Simulation summary

Crystal	Space group	Case	Theory	Result
ordered SnSe0.5Te0.5	Amm2	-	rev-vdW-DF2	distance from Te to its farthest first-shell neighbor 3.125 Å
MnCoTe2	Pmma	-3% biaxial strain in the (001) plane	PBEsol	distance from Te to its farthest first-shell neighbor 2.678 Å; strain perpendicular to the (001) plane 1.728 %
indium telluride (InTe)	C2/m	(001) biaxial strain, ε = -1.5%	PBE+D3(BJ)	distance from Te to its farthest first-shell neighbor 2.906 Å; strain perpendicular to the (001) plane 3.134 %
ordered SnS0.25Se0.375Te0.375	Pmm2	(010) biaxial strain, ε = +1%	PBE	distance from Te to its farthest first-shell neighbor 3.425 Å; strain perpendicular to the (010) plane -0.633 %